First-principles data

crystal & symmetry & case & method & remark & result \\
\hline
TiSi2C3 & I-4m2 & ε_biax = +2% in the (001) plane, all other strains zero & DFT (LDA) & - & energy difference ΔE with respect to the unstrained lattice 11.79 meV atom⁻¹; avg. in-plane stress (+ = tension) 8.800 GPa \\
Pb2ZrSnO6 & I4mm & -0.5% biaxial strain in the (001) plane & DFT (LDA) & - & energy difference ΔE with respect to the unstrained lattice 0.618 meV atom⁻¹; avg. in-plane stress (+ = tension) -1.414 GPa \\
molybdenum(IV) telluride & - & 2D form, under an in-plane biaxial strain of +3.6% & DFT-r2SCAN & without LO-TO splitting & top zone-centre optical mode 284 cm-1 \\
K2TaNbO6 & R3m & (0001) plane strained biaxially by +4.5% & PET-OMAD-S (machine-learned potential) & - & volume per atom 14 A^3/atom \\
PdSn & Pnma & - & TPSS & - & electronic density of states near the Fermi level (within about 0.2 eV) 0.234 states/eV per atom \\
LiBSe2 & P3m1 & (0001) plane strained biaxially by +1.5% & DFT (LDA) & - & softest optical mode frequency at q = 0 (negative if unstable) 47.08 cm-1 \\
ZrSSe & - & 2D form, under an in-plane biaxial strain of +0.5% & HSE06@PBE & - & calculated band gap Eg 1.6 eV \\
Ni3Sb & P63/mmc & +1.5% biaxial strain in the (0001) plane & DFT (LDA) & - & electronic density of states near the Fermi level (within about 0.2 eV) 0.864 states/eV per atom; energy difference ΔE with respect to the unstrained lattice 5.366 meV atom⁻¹; avg. in-plane stress (+ = tension) 3.985 GPa \\
FePt2Ni & Pmmm & -2.4% axial strain in the [001] direction & MACE-MPA-0 (machine-learned potential) & - & energy difference ΔE with respect to the unstrained lattice 6.978 meV atom⁻¹; uniaxial tensile stress (negative in compression) -7.177 GPa \\
KB2C6 & Amm2 & - & DFT-PBE & - & lattice parameter a 5.468 Å; b 5.112 Å; unit-cell parameter c 9.045 Å; ρ 1.744 g/cm^3; mean nearest-neighbor separation 1.637 Å; shortest B–neighbor distance in the first coordination shell 1.519 Å \\
Ge3C & P-4m2 & - & RPBE & doubtful: it includes the strain energy of another functional's geometry & heat of formation 0.5 eV/atom \\
LaNdO3 & P3m1 & - & SevenNet-l3i5 (machine-learned potential) & without LO-TO splitting & top zone-centre optical mode 442 cm-1 \\
Ta2WRu & P4/mmm & +3% uniaxial deformation along [110], cell otherwise fixed & PET-OMat-S (machine-learned potential) & - & energy difference ΔE with respect to the unstrained lattice 16.79 meV atom⁻¹; uniaxial tensile stress (negative in compression) 10.55 GPa \\
LiCuCoO2 & Pnma & - & PBE+U & - & magnetic moment 0.0 μB per atom \\
InGa3TeSe3 & P3m1 & - & PBEsol+D3(BJ) & - & directionally averaged hole effective mass (harmonic mean) 0.118 m0 \\
ZnIn2S4 & P63mc & - & PET-OMat-S+D3(BJ) (machine-learned potential) & - & softest optical mode frequency at q = 0 (negative if unstable) 18.76 cm-1 \\